| compound | symmetry | system | method | enthalpy of dissolution per Cu atom [eV] | heat of solution of copper at its solubility limit [eV] | V(cell with one Cu solute) − V(pristine cell) [Å3] | solution enthalpy difference (at saturation minus from the element) [eV] |
|---|---|---|---|---|---|---|---|
| ordered W<sub>0.75</sub>Mo<sub>0.25</sub> | Fm-3m | isolated Cu impurity | r²SCAN | 1.39 | 1.39 | -3.1 | 0.00 |
| intermetallic Hf<sub>3</sub>NbMn<sub>8</sub> | P3m1 | isolated Cu impurity | r²SCAN | 0.19 | 0.37 | -1.4 | 0.18 |
| hafnium silicide Hf<sub>5</sub>Si<sub>4</sub> | P4<sub>1</sub>2<sub>1</sub>2 | isolated Cu impurity | r²SCAN | 0.88 | 1.17 | 1.2 | 0.28 |
| Co6Ge2Si | Amm2 | dilute Cu solute | r²SCAN | 0.15 | 0.15 | 0.7 | 0.00 |
| Ti<sub>2</sub>InN MAX phase | - | isolated Cu impurity | r²SCAN | -0.11 | -0.09 | -5.0 | 0.02 |
| YTa2N4 | Cmcm | dilute Cu solute | r²SCAN | 1.60 | 1.60 | -2.3 | 0.00 |
| intermetallic Ta<sub>2</sub>ReOs | Fm-3m | isolated Cu impurity | r²SCAN | -0.15 | -0.15 | -4.7 | 0.00 |
| hafnium molybdenum carbide Hf<sub>2</sub>MoC<sub>3</sub> | P-3m1 | isolated Cu impurity | r²SCAN | 2.02 | 2.02 | 8.3 | 0.00 |
| γ-Nb4N3 | I4/mmm | dilute Cu solute | r²SCAN | 1.88 | 1.88 | -1.1 | 0.00 |
| titanium aluminum carbide Ti<sub>4</sub>AlC<sub>3</sub> | P6<sub>3</sub>/mmc | isolated Cu impurity | r²SCAN | 1.10 | 1.26 | -1.4 | 0.16 |
| intermetallic TaNbW | Fmm2 | isolated Cu impurity | r²SCAN | 1.00 | 1.03 | -4.8 | 0.03 |
| intermetallic TiNb<sub>4</sub>Mo<sub>3</sub> | Pmmm | isolated Cu impurity | r²SCAN | 0.44 | 0.79 | -4.4 | 0.35 |